[r2SCAN meta-GGA] Mg3Ta2O8 (C2/c), at 300 K: frequency at 50% cumulative lattice thermal conductivity = 47 cm-1, frequency at 90% cumulative lattice thermal conductivity = 216 cm-1
[r2SCAN meta-GGA] MgGaF5 (C2221): rate of change of the top mode's frequency with pressure = 6.3 cm-1/GPa, Gruneisen parameter of the highest phonon mode = 0.90, minimum mode Grüneisen parameter γ_min (ω ≥ 50 cm-1) = -0.26, B = 88 GPa
[r2SCAN + spin-orbit coupling] ordered W0.75Mo0.25Te0.5Se1.5 (P-6m2), holes (remark: The undoped crystal's own electrons and holes change the coefficient by 10 μV/K or more up to 10¹⁸ per cm³ at 600 K and up to 10¹⁹ at 900 K, and the second set's often at heavier doping and lower temperature too. Those values, of which some even have their sign reversed, hang on the gap, and on giving electrons and holes the same relaxation time. r2SCAN usually makes a gap too narrow. HSE06 gives these bands a gap of 1.08 eV): 900 K Seebeck coefficient when doped to 1e+18 carriers per cubic centimeter = -170 uV/K, 900 K Seebeck coefficient when doped to 1e+19 carriers per cubic centimeter = 349 uV/K, 900 K Seebeck coefficient when doped to 1e+20 carriers per cubic centimeter = 296 uV/K, 900 K Seebeck coefficient when doped to 1e+21 carriers per cubic centimeter = 114 uV/K
[r2SCAN meta-GGA] TbCuS2 (P21/c): mean on-site force constant Φii of Tb = 122 N/m, mean on-site force constant Φii of Cu = 66 N/m, mean on-site force constant Φii of S = 123 N/m
[r2SCAN+rVV10] Ba2Ca2Sb2O (I4/mmm), calculated at 300 K: κ_lat = 3.4 W m⁻¹ K⁻¹, monoisotopic lattice thermal conductivity = 3.4 W m⁻¹ K⁻¹, lattice thermal conductivity of a polycrystal with 100 nm grains = 2.2 W m⁻¹ K⁻¹, lattice heat diffusivity = 2.5 mm²/s, constant-volume heat capacity = 1.32 MJ/(m³ K), Cv-weighted anharmonic phonon linewidth as % of frequency = 3.0
[r2SCAN meta-GGA] Y2O2(O2) (C2/m): average Y vibrational frequency ωav = 198 cm-1, average O vibrational frequency ωav = 418 cm-1
[HSE06 + spin-orbit coupling] Sr2LaTaN4 (Pmn21), holes: 600 K Seebeck coefficient when doped to 1e+18 carriers per cubic centimeter = 707 uV/K, 600 K Seebeck coefficient when doped to 1e+19 carriers per cubic centimeter = 508 uV/K, 600 K Seebeck coefficient when doped to 1e+20 carriers per cubic centimeter = 312 uV/K, 600 K Seebeck coefficient when doped to 1e+21 carriers per cubic centimeter = 135 uV/K
[r2SCAN meta-GGA] Sm3TaO7 (C2221) (remark: without LO-TO splitting): highest phonon wavenumber at q = 0 (without LO–TO splitting) = 861 cm-1
[r2SCAN meta-GGA] Zn4MnOS4 (Cm), calculated at 600 K: lattice thermal conductivity along the a axis within a single 100 nm grain = 3.1 W m⁻¹ K⁻¹, phonon thermal conductivity in the b direction inside one 100 nm grain = 3.2 W m⁻¹ K⁻¹, intragranular κ_lat along the c axis (grain size 100 nm) = 2.9 W m⁻¹ K⁻¹
[r2SCAN meta-GGA] hexagonal Ni3In, calculated at 300 K (remark: metallic, and in good metals electrons carry most of the heat; the lattice part leaves out scattering by electrons, so may be too high): κ_lat = 5.1 W m⁻¹ K⁻¹, monoisotopic lattice thermal conductivity = 5.2 W m⁻¹ K⁻¹, lattice thermal conductivity of a polycrystal with 100 nm grains = 3.9 W m⁻¹ K⁻¹, lattice heat diffusivity = 1.7 mm²/s, constant-volume heat capacity = 3.07 MJ/(m³ K), Cv-weighted anharmonic phonon linewidth as % of frequency = 1.7
[r2SCAN meta-GGA] rhombohedral B4C: highest longitudinal-optic (LO) polar mode frequency = 1783 cm-1
[r2SCAN+U] FeSn(BO3)2 (P-1): phonon free energy Fph(50 K) = 100 meV atom⁻¹, phonon free energy Fph(100 K) = 99 meV atom⁻¹, phonon free energy Fph(200 K) = 93 meV atom⁻¹, phonon free energy Fph(298 K) = 81 meV atom⁻¹, phonon free energy Fph(600 K) = 15 meV atom⁻¹, phonon free energy Fph(1000 K) = -123 meV atom⁻¹